Simulation summary

Calculations on a Zn atom (bonded to 4 O; 3.49 Å from the defect) at interstitial H (charge +1; as a hydroxyl; nearest metals Zn at 2.5 Å, Zn at 2.5 Å, In at 2.5 Å, Ga at 2.8 Å and Ga at 2.8 Å) in amorphous oxide with a metal composition of In:Ga:Zn = 4:2:3 with DFT (r2SCAN) (remark: such values missed their lab check; a learned potential made the glass) yield a ⁶⁷Zn C_Q of 23.1 MHz and an asymmetry parameter η of the electric field gradient tensor of 0.23. With LAK on r2SCAN geometries, we obtain for a Zn atom (bonded to 3 O and 1 H; to 4 O without the defect; 2.02 Å from the defect) at an O vacancy holding two H (charge +2; as one H on metal and a hydroxyl; the missing O was bonded to 2 Ga and 1 Zn; nearest metals Ga at 1.8 Å, Zn at 2.0 Å, Ga at 2.7 Å, Zn at 3.1 Å and Zn at 3.6 Å) in low-density amorphous structure of InGaZnO₄ at 5.24 grams per cubic centimetre (remark: such values missed their lab check; a learned potential made the glass) a ⁶⁷Zn C_Q of 40.5 MHz. With LAK on r2SCAN geometries, we obtain for a Zn atom (bonded to 4 O; to 5 O without the defect; 2.48 Å from the defect) at interstitial H (charge -1; as H on metal; nearest metals Ga at 1.6 Å, Ga at 2.4 Å, Zn at 2.5 Å, Zn at 3.0 Å and In at 3.5 Å) in amorphous oxide with a metal composition of In:Ga:Zn = 2:2:1 (remark: such values missed their lab check; a learned potential made the glass; usually not the lowest form at this charge; includes a lasting rearrangement of the glass) a ⁶⁷Zn C_Q of -30.2 MHz. With HSE06 on r2SCAN geometries, we obtain for a Zn atom (bonded to 5 O at 2.01 to 2.20 Å) in a-InZnO (In:Zn = 1:3) (non-defective cell, melt-quench realization 3) (remark: such values missed their lab check; a learned potential made the glass) a ⁶⁷Zn C_Q of 12.3 MHz. With HSE06 on r2SCAN geometries, we obtain for a Zn atom (bonded to 4 O; 3.63 Å from the defect) at an O vacancy holding one H (charge +1; as H on metal; the missing O was bonded to 1 In, 1 Ga and 2 Zn; nearest metals Zn at 1.9 Å, Ga at 1.9 Å, In at 2.2 Å, Zn at 2.4 Å and In at 3.4 Å) in amorphous oxide with a metal composition of In:Ga:Zn = 1:1:2 (remark: such values missed their lab check; a learned potential made the glass) a ⁶⁷Zn C_Q of 15.8 MHz. With HSE06 on r2SCAN geometries, we obtain for a Zn atom (bonded to 5 O; 3.37 Å from the defect) at an O vacancy (charge 0; the missing O was bonded to 1 In, 1 Ga and 2 Zn; nearest metals Ga at 1.4 Å, Zn at 1.4 Å, In at 2.5 Å, Zn at 2.7 Å and Zn at 3.4 Å) in amorphous oxide with a metal composition of In:Ga:Zn = 1:3:2 (remark: such values missed their lab check; a learned potential made the glass) a ⁶⁷Zn C_Q of 25.0 MHz. Calculations on a Zn atom (bonded to 4 O; 3.34 Å from the defect) at an O vacancy (charge +2; the missing O was bonded to 4 Zn; nearest metals Zn at 2.1 Å, Zn at 2.4 Å, Zn at 2.5 Å, Zn at 2.9 Å and Ga at 3.0 Å) in a-GaZnO (Ga:Zn = 1:2) with HSE06 on r2SCAN geometries (remark: such values missed their lab check; a learned potential made the glass; includes a lasting rearrangement of the glass) yield a ⁶⁷Zn C_Q of 18.1 MHz. With LAK on r2SCAN geometries, we obtain for a Zn atom (bonded to 4 O; 3.66 Å from the defect) at an O vacancy (charge +2; the missing O was bonded to 2 In, 1 Ga and 1 Zn; nearest metals Ga at 2.1 Å, Zn at 2.4 Å, In at 2.4 Å, In at 2.6 Å and Ga at 3.2 Å) in amorphous oxide with a metal composition of In:Ga:Zn = 2:1:2 (remark: such values missed their lab check; a learned potential made the glass) a ⁶⁷Zn C_Q of -26.8 MHz. Calculations on a Zn atom (bonded to 4 O; 3.03 Å from the defect) at an O vacancy (charge +2; the missing O was bonded to 1 In, 1 Ga and 2 Zn; nearest metals Ga at 1.9 Å, In at 2.4 Å, Zn at 2.4 Å, Zn at 2.9 Å and Zn at 3.0 Å) in amorphous In-Ga-Zn oxide (In:Ga:Zn = 3:1:2) with DFT (r2SCAN) (remark: such values missed their lab check; a learned potential made the glass; includes a lasting rearrangement of the glass) yield a ⁶⁷Zn C_Q of 24.6 MHz and an asymmetry parameter η of the electric field gradient tensor of 0.41. Calculations on a Zn atom (bonded to 4 O at 1.88 to 2.02 Å) in amorphous In-Ga-Zn oxide (In:Ga:Zn = 2:1:1) (defect-free, quenched sample 5) with r2SCAN with semicore states (remark: such values missed their lab check; a learned potential made the glass) yield a ⁶⁷Zn C_Q of 16.8 MHz. With LAK on r2SCAN geometries, we obtain for a Zn atom (bonded to 5 O; 3.72 Å from the defect) at an O vacancy holding two H (charge 0; as two H on metals; the missing O was bonded to 2 Ga and 1 Zn; nearest metals Zn at 1.9 Å, Ga at 1.9 Å, Ga at 2.1 Å, Ga at 3.0 Å and Ga at 3.1 Å) in amorphous oxide with a metal composition of In:Ga:Zn = 1:1:4 (remark: such values missed their lab check; a learned potential made the glass; includes a lasting rearrangement of the glass) a ⁶⁷Zn C_Q of -26.8 MHz. With LAK on r2SCAN geometries, we obtain for a Zn atom (bonded to 4 O; 3.33 Å from the defect) at interstitial H (charge -1; as H on metal; nearest metals Zn at 1.7 Å, Zn at 1.8 Å, Zn at 2.6 Å, Zn at 3.3 Å and Zn at 3.3 Å) in amorphous Ga-Zn oxide (Ga:Zn = 1:5) (remark: such values missed their lab check; a learned potential made the glass; usually not the lowest form at this charge) a ⁶⁷Zn C_Q of -19.7 MHz.